Computed values

compound & system & theory & result \\
\hline
gaseous Si(OSiH3)3(NHSiCl2(CH2CH2CH3)) & - & ωB97X-D3(BJ) & dipole moment 1.46 D \\
gaseous GeMe3(acac) & name: (acetylacetonato)trimethylgermane & ωB97M-V without VV10//ωB97X-D3(BJ) & dipole moment 1.72 D \\
gaseous AlCCl2H3O, the monomer of Al3(OMe)3Cl6 & from the crystal with space group P21/c, 4 formula units per primitive cell & rev-vdW-DF2 & dipole moment 1.75 D; lowest harmonic wavenumber 69 cm-1 \\
gaseous SnMeF & name: fluoro(methyl)tin & ωB97M-V without VV10//ωB97X-D3(BJ) & dipole moment 2.82 D \\
gaseous NbEt5 & - & PBE0-D3(BJ) & dipole moment 1.94 D; HOMO energy -6.60 eV; calculated HOMO-LUMO gap 5.14 eV; zero-point energy 844.7 kJ/mol; standard entropy at 298 K 557 J/(mol K); harmonic wavenumber of the strongest infrared band 3024 cm-1 \\
gaseous As(OH) & name: hydroxoarsenic & ωB97M-V without VV10//ωB97X-D3(BJ) & dipole moment 1.37 D \\
gaseous Ge(OH)(OiPr) & name: hydroxo(isopropoxo)germanium & ωB97M-V without VV10//ωB97X-D3(BJ) & dipole moment 2.11 D \\
gaseous RhF & name: rhodium monofluoride & ωB97M-V without VV10//ωB97X-D3(BJ) & dipole moment 5.05 D \\
an isolated pair of neutral Zr and Ag atoms & lowest electronic state found, positive if the Ag end is positive & scalar-relativistic r²SCAN & dipole moment (0.7 Å apart) -4.92 D; dipole moment (0.8 Å apart) -4.48 D; dipole moment (0.9 Å apart) -4.76 D; dipole moment (1 Å apart) -5.23 D; dipole moment (1.1 Å apart) -5.59 D; dipole moment (1.2 Å apart) -5.76 D \\
gaseous Mo(C2HF2N)(CO)5 (C2HF2N has SMILES [C-]#[N+]C(F)F) & from the crystal with space group P-1, 2 formula units per primitive cell, hypothetical packing copied from the Cr analogue & rev-vdW-DF2 & dipole moment 2.15 D; mean Mo-C bond length 2.057 Å \\
gaseous PtCl & name: platinum monochloride & ωB97M-V without VV10//ωB97X-D3(BJ) & dipole moment 3.92 D \\
gaseous Si(SiCl3)(NMe2)3 & - & PBE0-D3(BJ) & dipole moment 3.87 D; HOMO energy -6.21 eV; calculated HOMO-LUMO gap 5.82 eV; zero-point energy 670.8 kJ/mol; standard entropy at 298 K 632 J/(mol K); harmonic wavenumber of the strongest infrared band 2994 cm-1 \\